Computed values

rutile TiO2, complex formed by an O-site vacancy and a Ti-site vacancy, charge -1, spin 1/2, about C1 symmetry, nucleus: Ti with 6 O at 1.88 to 2.01 Å, 2.01 Å from the atom with the most spin by PBEsol on HSE06 geometries (remark: this charge is never the stable one) => isotropic ⁴⁷Ti hyperfine coupling a 2.64 MHz, axial ⁴⁷Ti hyperfine coupling b (A∥ = a + 2b) -0.13 MHz, quadrupole coupling eQVzz/h of ⁴⁷Ti 18.1 MHz, net spin on the atom (in its Voronoi cell) -0.029 electrons